{"formula": "Ni3Pd2Fe2", "sg": "C2/m, monoclinic", "case": "under biaxial strain of +1.6% in the (001) plane", "xc": "SOGGA", "calculated band gap [eV]": 0.00}